formula & system & method & remark & IR intensity per cell with the field normal to the surface [km/mol] \\
\hline
Si(111), with one H on each top Si atom & band of the antisymmetric deformation of CH3 bonded to Si (6 modes per cell) at the reacting site after the step Si-H* + SiMe3(NMe2) → Si-SiMe3* + HNMe2, 1.2 nm² cell & DFT-PBEsol & not checked against measurements; the product may have lower forms & 5.1 \\
β-Si3N4(0001) covered with NH2 (6.0 nm⁻²) and NH (6.0 nm⁻²) & band of the antisymmetric deformation of CH3 bonded to Si (6 modes per cell) at the reacting site after the step N-H* + SiMe3Cl → N-SiMe3* + HCl, A_cell = 1.5 nm² & rev-vdW-DF2 & not checked against measurements; the product may have lower forms & 5.2 \\